Computed values

Compound  Functional  Remark  Result
AlSb(110)/HfGeO$_4$(112)  r2SCAN+rVV10  -  ideal work of separation (W$_{sep}$) 1.58 J m⁻²; shortest distance across the interface 1.75 Å; dipole-induced potential shift at the interface -0.59 eV
CuZn(110) on top of ZrSiO$_4$(100)  r2SCAN+rVV10  this method failed a lab check: a work of adhesion's change between two substrates  separation work 0.74 J m⁻²; work of adhesion (limited to the metal's work of cohesion) 0.74 J m⁻²; wetting angle 123 °
CoAl(110) on top of NaCl(001)  r2SCAN+rVV10  this method failed a lab check: a work of adhesion's change between two substrates  separation work 0.33 J m⁻²; work of adhesion (limited to the metal's work of cohesion) 0.33 J m⁻²; wetting angle 151 °
Na(110) on Ti-ended Ti2GaC(0001) (211 MAX structure)  r2SCAN+rVV10  -  separation work 1.41 J m⁻²; work of adhesion (limited to the metal's work of cohesion) 0.53 J m⁻²; wetting angle 0 °; interfacial distance 2.91 Å
NbAs(103)/CaF$_2$(111)  r2SCAN+rVV10  this method failed a lab check: work of separation  ideal work of separation (W$_{sep}$) 0.53 J m⁻²
Ta$_2$O$_5$(111)/AgYTe$_2$(100)  r2SCAN+rVV10  -  ideal work of separation (W$_{sep}$) 0.76 J m⁻²; shortest distance across the interface 2.15 Å; dipole-induced potential shift at the interface -1.20 eV
La$_2$O$_2$Te(101)/MoO$_3$(100)  r2SCAN+rVV10  -  ideal work of separation (W$_{sep}$) 0.86 J m⁻²; shortest distance across the interface 2.39 Å; dipole-induced potential shift at the interface -4.05 eV
LaRh(010)/trigonal La$_2$O$_3$(0001)  r2SCAN+rVV10  this method failed a lab check: work of separation  ideal work of separation (W$_{sep}$) 0.88 J m⁻²
Co(0001) on top of LaAlO$_3$(10$\bar{1}$0)  r2SCAN+rVV10  this method failed a lab check: a work of adhesion's change between two substrates  separation work 1.21 J m⁻²; work of adhesion (limited to the metal's work of cohesion) 1.21 J m⁻²; wetting angle 122 °
GaAs(100)/Ba$_2$OTe(001)  r2SCAN+rVV10  -  ideal work of separation (W$_{sep}$) 0.51 J m⁻²; shortest distance across the interface 2.68 Å; dipole-induced potential shift at the interface 1.30 eV
P212121 GeF2(100) on P42/nmc ZrO2(001)  r2SCAN+rVV10  -  ideal work of separation (W$_{sep}$) 1.13 J m⁻²; shortest distance across the interface 1.89 Å; dipole-induced potential shift at the interface 0.31 eV
SiC(110) [F$\bar{4}$3m]/BP(110)  r2SCAN+rVV10  -  ideal work of adhesion 4.86 J m⁻²; minimum film–substrate interatomic distance 1.68 Å; dipole-induced energy shift at the interface -0.72 eV